Calculated properties

Compound & Space group & System & Functional & Remark & Result \\
\hline
cubic yttrium(III) oxide & #206 & chlorine interstitial, minimum-energy geometry along the jump path & r²SCAN & a rival form or path lies close; not checked against measurements & V$_{rel}$ (q = -1, E$_{F}$ = VBM) 18.4 Å³; relaxation volume ΔV$_{rel}$ of the -1 charge state, Fermi energy at the conduction band edge 14.1 Å³ \\
V_O + H near the interface of a-HfO$_{2}$ on a-In$_{3}$GaZn$_{2}$O$_{8}$ & - & 0.5 Å from interface 1 on the amorphous In$_{3}$GaZn$_{2}$O$_{8}$ side & r²SCAN & one site in one model; the passivant doesn't stay bonded at the defect; not checked against measurements & binding energy (positive if bound) relative to interstitial H 6.3 Å into the amorphous In$_{3}$GaZn$_{2}$O$_{8}$, Fermi level at the CBM of amorphous In$_{3}$GaZn$_{2}$O$_{8}$ -0.05 eV \\
Li$_{2}$AgSn & #225 & structure optimized with r2SCAN & r²SCAN + Boltzmann transport with a constant relaxation time & this method missed its lab check on Hall coefficients for a constant mean free path; the lattice has imaginary phonons at 295 K in one or more functionals & 295 K ordinary Hall coeff. (low field, − for electrons, + for holes) 0.401 ×10⁻¹⁰ m³/C \\
β-Si3N4(0001) with 6.0 F and 6.0 NH per nm² & - & C atom (in C4H10AlO; bonded to H, O and 2 C) of reacted AlMe2(OiPr) (split into C4H10AlFO (with F from the slab, on F) and CH3 (on Si)), coverage 0.67 per nm² & r²SCAN ΔSCF on r²SCAN+rVV10 geometries & its lab check passed, but had no case like this; other products may be lower & carbon 1s ionisation energy referred to the adsorbate-free surface's vacuum level after calibration against a single measured line 291.28 eV \\
amorphous In-Ga-Zn oxide (In:Ga:Zn = 5:1:6) & - & O atom (neighbours Zn at 1.96 Å (which has 4 O), Zn at 2.06 Å (5 O), Zn at 2.10 Å (5 O), In at 2.15 Å (6 O)), defect-free, quenched sample 1, 1 eV broadening, energy scale calibrated to ZnO's measured peak & r²SCAN with a full core hole & such values missed their lab check; a learned potential made the glass & oxygen K-edge XAS onset (0.25 Mb cross-section threshold) 531.57 eV; centre of gravity of the oxygen K-edge X-ray absorption spectrum over 528–548 eV 538.50 eV; O K-edge XANES peak energy (peak 1 of 2) 533.5 eV; O K-edge photoabsorption peak location (no. 2 of 2) 537.0 eV \\
clean Si(111)-2×2 with adatoms & - & band of the symmetric Si-H stretch of SiH2 bonded to Cl and Si (one mode per cell) at the reacting site after the step SiH2Cl2(g) → SiH2Cl* + Cl* (at an adatom and the nearest rest atom (bare Si and bare Si)), A$_{cell}$ = 1.5 nm² & GGA-PBEsol & the product may have lower forms & harmonic frequency ω 2130 1/cm \\
dried amorphous SiO$_{2}$ surface with strained, exposed Si and a free OH density of 1.4 nm⁻² & - & N atom (bonded to 2 C and Hf; one of 2 alike) of intact adsorbed Hf(NEtMe)4, coverage 0.69 × 10¹⁴ cm⁻² & r²SCAN ΔSCF on r²SCAN+rVV10 geometries & its lab check passed, but had no case like this; one small patch, and a learned potential made the glass; the surface is metastable, as it has a lower form; at best metastable, as a reacted form is lower & nitrogen 1s ionisation energy referred to the adsorbate-free surface's vacuum level after calibration against a single measured line 403.06 eV \\
trigonal barium silicide & - & structure optimized with r2SCAN & r²SCAN + Boltzmann transport with a constant mean free path & this method missed its lab check; the bands' parts of the mean Hall coefficient nearly cancel, so unequal scattering could change even its sign & Hall carrier concentration n$_{H}$ at 295 K (from the magnitude of the mean R$_{H}$) 5.26 ×10²² cm⁻³; μ$_{H}$(295 K) per nm of mean free path 0.423 cm2/V·s \\
clean anatase TiO$_{2}$ (101) slab & - & reaction Ti* + 4 Hhfac(g) → Ti vacancy holding 4 H + Ti(hfac)4(g) at a top Ti atom (originally bonded to 5 O), A = 1.55 nm² per surface cell & rev-vdW-DF2//r²SCAN+rVV10 & r2SCAN+rVV10 missed its lab check on which materials etch & net reaction energy per atom removed -1.20 eV \\
reaction 2 Al(CH3)3(g) + 5 MoO2I2(g) → Mo(s) + 4 MoOI2(g) + 2 AlI(g) + 6 CO(g) + 9 H2(g) & - & - & optB88-vdW//rev-vdW-DF2 & this method missed its lab check, putting depositions too far uphill & electronic energy of reaction 19.96 eV; Gibbs free energy of reaction at 200 °C and 1 bar partial pressure of each gas 9.09 eV; Gibbs free energy of reaction at 300 °C and 1 bar partial pressure of each gas 7.22 eV; Gibbs free energy of reaction at 400 °C and 1 bar partial pressure of each gas 5.33 eV \\
clean Ru(0001) surface & - & surface Ru atom (bonded to 9 Ru, and to C of the adsorbate; level with the adsorbate-free surface's top heavy atom; one of 3 alike) beside reacted AlMe2Cl (split into CH3Al (on Ru), CH3 (on Ru) and Cl (on Ru)), coverage 0.99 × 10¹⁴ cm⁻² & RPBE ΔSCF on r²SCAN+rVV10 geometries & its lab check passed, but had no case like this; other products may be lower & E$_{B}$(Ru 3d5/2) (E$_{F}$ = 0, calibrated to one experimental line) 279.79 eV; Ru 3d5/2 core-level shift with respect to the substrate line -0.20 eV \\
HfO$_{2}$/SiO$_{2}$/(110) Si heterostructure & - & O atom (bonded to 2 Si at 1.62 to 1.64 Å with an angle of 140°; 3.3 Å from the defect's centre; 0.6 Å into the amorphous SiO2 from the Si/SiO2 interface at the channel's lower face) at a Si dangling bond (backed by three Si, a centre of the Pb family) (charge +1; 1.2 Å into the Si from the Si/SiO2 interface at the channel's lower face) in a stack & HSE & one small model of the interface & ground-state intrinsic atomic orbital (IAO) charge on the oxygen atom -0.89 e \\
anatase-phase TiO$_{2}$ & - & (001) film strained 50% of the way to the lattice of LaNiO3, space group I41/amd, the ideal anatase cell's axes a ≤ b, single domain at 0 K and fixed strain & GGA-PBEsol & the same calculation in r2SCAN+rVV10 missed its lab check & mean zero-frequency dielectric permittivity ε(0) 55.8; static k value in the film thickness direction 29.5; static relative permittivity along the a axis 69.0; zero-frequency dielectric constant for E ∥ b 69.0; static permittivity parallel to the c axis 29.5 \\
surface reaction CH$_{3}$CCH(a) → CH$_{2}$CCH(a) + H(a) on the Si termination of hexagonal MoSi$_{2}$(10$\bar{1}$1) & - & - & optB88-vdW//rev-vdW-DF2 & not checked against measurements & ΔE$_{r}$ (each adsorbed species calculated separately) -0.03 eV \\
gas-phase dissociation MeSO3H → CH3SO3 + H & - & parent molecule: methanesulfonic acid & CCSD(T)//ωB97X-D3(BJ) & not checked against measurements & ΔE$_{diss}$(0 K) 4.63 eV \\
aqueous [AgCl2]⁻ & - & linear, singlet & B3LYP-D4/C-PCM with no outer waters & - & zero-point vibrational energy (ZPVE) 4.2 kJ/mol; harmonic frequency of the symmetric silver–ligand stretching mode 238 1/cm; coordination number of the Ag center 2 \\
pair of neutral Ti and Ag atoms in vacuum & - & pair energy minus the sum of the isolated-atom energies, lowest state found & scalar-relativistic Hartree-Fock & not checked against measurements & interaction energy ΔE$_{int}$ at 1.2 Å 56.25 eV; interaction energy ΔE$_{int}$ at 1.3 Å 37.93 eV; interaction energy ΔE$_{int}$ at 1.4 Å 25.77 eV; interaction energy ΔE$_{int}$ at 1.5 Å 17.82 eV; interaction energy ΔE$_{int}$ at 1.6 Å 12.58 eV; interaction energy ΔE$_{int}$ at 1.8 Å 6.093 eV \\
tantalum disilicide & #180 & nickel diffusion via vacancies, substituting for Si, as a complex with a vacant Si site & PBEsol on r²SCAN geometries & the same calculation in r2SCAN missed its lab check & Q at fixed vacancy concentration 1.23 eV \\
reaction RhO(hfac)* → Rh(hfac)* + O* on Rh(111) & - & hfac: hexafluoroacetylacetonate & harmonic transition-state theory on r²SCAN+rVV10//rev-vdW-DF2 & the same calculation in rev-vdW-DF2 missed its lab check on barriers; the slab's lower magnetic state isn't used & log10 of the forward rate constant in s⁻¹ at 200 °C 7.5; log10 of the forward rate constant in s⁻¹ at 300 °C 8.5; log10 of the forward rate constant in s⁻¹ at 400 °C 9.2; log10(k$_{rev}$/s⁻¹) at 300 °C, per site at unit coverages 9.7 \\
Cl loss from SiCl$_{2}$OCH(CH$_{2}$N(CH$_{3}$)$_{2}$)(CH$_{3}$)* to give SiClOCH(CH$_{2}$N(CH$_{3}$)$_{2}$)(CH$_{3}$)* + Cl* on the Ni/Si-terminated (111) facet of NiSi & - & - & harmonic transition-state theory on optB88-vdW//rev-vdW-DF2 & the same calculation in rev-vdW-DF2 missed its lab check on barriers & log10 of the forward rate constant in s⁻¹ at 200 °C 10.8; log10 of the forward rate constant in s⁻¹ at 300 °C 11.1; log10 of the forward rate constant in s⁻¹ at 400 °C 11.4; log10(k$_{rev}$/s⁻¹) at 300 °C, per site at unit coverages 6.0 \\
gas-phase dissociative ionization e⁻ + AlH2(nPr) → AlH2 + nPr⁺ (rearranged) + 2 e⁻ & - & - & ωB97M-V//ωB97X-D3(BJ) & not checked against measurements & reaction threshold energy from thermochemistry at 0 K 10.44 eV \\
gas-phase protolysis Rh(Me-amd)(CO)2 + HCl → RhCl(CO)2 + HMe-amd & - & HMe-amd: N,N'-dimethylacetamidine, Me-amd: N,N'-dimethylacetamidinate & transition-state theory with Eckart tunneling on r²SCAN-D4//ωB97X-D3(BJ) & the same calculation in ωB97M-V missed its lab check on rates; overstated, as the saddle lies below the reactants; the pair may be trapped as a complex & log10 k at 100 °C (high-pressure limit, k in cm³ molecule⁻¹ s⁻¹) -14.3; log10 k at 200 °C (high-pressure limit, k in cm³ molecule⁻¹ s⁻¹) -12.7; log10 k at 300 °C (high-pressure limit, k in cm³ molecule⁻¹ s⁻¹) -12.2; log10 k at 400 °C (high-pressure limit, k in cm³ molecule⁻¹ s⁻¹) -12.4 \\
a (111) superlattice of perovskite SrTiO3 and BaTiO3 & - & 2 and 2 cation planes in turn, stress-free, space group Cm, pseudocubic axes a ≤ b ≤ c, single domain at 0 K and fixed strain & r²SCAN+rVV10 with PBEsol's Born charges and ε∞ & this method missed its lab check; the cell is polar, so this may be a frozen ferroelectric's response; omits the quantum motion that keeps real SrTiO3 non-polar & smallest eigenvalue of the static dielectric tensor 59.0; second-largest principal static dielectric constant 117; ε$_{static}$ (largest eigenvalue) 144 \\
hydrolytic cleavage of the Si-Si bond of SiH(SiH$_{3}$)(OH)-SiH$_{3}$ in liquid water (cluster model for Si) & - & +3 explicit H2O, pure H2O, direct, no adduct, not the lowest path found & r²SCAN-D4/SMD//B3LYP-D4 & this method missed its lab check & Gibbs free energy of activation ΔG‡ at 25 °C for the greatest climb from the reactants or any previously reached minimum 102.6 kJ/mol \\
free-standing (112) slab of tetragonal (P42/nmc) ZrO$_{2}$ with 8 cation layers & - & indexed using lattice parameters 3.6, 3.6 and 5.2 Å, applied biaxial strain of +3%, nothing adsorbed & one-shot HSE06 on r²SCAN+rVV10 orbitals and geometries & not checked against measurements; it may have no barrier to the lower form; only metastable; the k-mesh can miss a band edge & mean IE of the two faces 6.70 eV; mean electron affinity of the two faces 1.52 eV; computed bandgap energy (counting any surface states) 5.17 eV \\
gaseous Ti(NH2)3(NMe2)⁺ & - & doublet, cation of: triamido(dimethylamido)titanium & ωB97X-D3(BJ) & - & ZPVE 4.234 eV \\
Cl atom transfer from adsorbed SiClOCH(CH$_{3}$)$_{2}$ to the Si-terminated C54-TiSi$_{2}$(111) surface, leaving SiOCH(CH$_{3}$)$_{2}$* & - & - & r²SCAN+rVV10//rev-vdW-DF2 & the same calculation in rev-vdW-DF2 missed its lab check & activation barrier relative to the adsorbed reactant 0.70 eV \\
a free-standing (111) film of 8 cation layers cut from polar orthorhombic (Pca21) HfO2 & - & polar axis c, with 1 × (F⁻ added on the positive face and O replaced by F on the negative face) per 45 Å² cell & r²SCAN+rVV10 & not checked against measurements & effective CN in cation plane 1, counted from the surface toward which the polarization points 5.8; effective CN in cation plane 2, counted from the surface toward which the polarization points 6.8; effective CN in cation plane 3, counted from the surface toward which the polarization points 6.8; effective CN in cation plane 4, counted from the surface toward which the polarization points 6.8; effective CN in cation plane 5, counted from the surface toward which the polarization points 6.8; effective CN in cation plane 6, counted from the surface toward which the polarization points 6.8 \\
the aqueous cleavage of the Ge-O bond of Ge(OH)3-OSiH3 (a cluster model of SiGe's oxide) by acetic acid & - & 3 further explicit waters, etchant at 1 mol/L, associative path & ωB97M-V/C-PCM//B3LYP-D4 & this method missed its lab check; the change with temperature is unreliable & common logarithm of the transition-state theory (TST) rate per bond per second in 1 molar etchant at 80 °C 0.3 \\
Cl$_{2}$ adsorbed on fluorinated β-Ga$_{2}$O$_{3}$(010) with 2.9 terminal and 8.7 bridging F per nm² & - & adsorbed as the whole molecule, 0.73 per square nanometre & HSE06-D3//r²SCAN+rVV10 & not checked against measurements; the surface is metastable, as it has a lower form & adsorption energy, negative when adsorption is favourable -0.53 eV \\
cubic boron monophosphide & - & substitutional titanium impurity at the boron site, relaxed off-site Ti configuration, +1 charge state & GGA-PBEsol & from a small supercell, whose images affect the defect strongly & Ti–P distance for the 3 nearest P atoms among the neighbors of Ti and of its initial site 2.23 Å; longitudinal force constant between Ti and each of the 3 nearest P atoms neighboring it or its starting site 15.3 eV/Å²; Ti–B distance for the 3 nearest B atoms among the neighbors of Ti and of its initial site 2.53 Å; longitudinal force constant between Ti and each of the 3 nearest B atoms neighboring it or its starting site 1.8 eV/Å²; interatomic distance between Ti and the 4th nearest of the phosphorus atoms neighboring it or its starting position 2.68 Å; Ti–P stretching force constant for the 4th nearest P among the neighbors of Ti and of its initial site 2.3 eV/Å² \\
polar orthorhombic (Pca21) ZrO2 with Zn on 3.12% of the cation sites and compensating vacancies on 1.56% of the O sites & - & (001) film at -2% biaxial strain, one quasi-random Zr31ZnO63 cell, single domain, axis 1 the long one and 3 along the polarization as counted from fluorite & LDA & not checked against measurements & elastic stiffness coefficient c11 (Voigt notation) 429 GPa; elastic stiffness coefficient c22 (Voigt notation) 376 GPa; elastic stiffness coefficient c33 (Voigt notation) 402 GPa; elastic stiffness coefficient c23 (Voigt notation) 150 GPa; elastic stiffness coefficient c13 (Voigt notation) 146 GPa; elastic stiffness coefficient c12 (Voigt notation) 201 GPa \\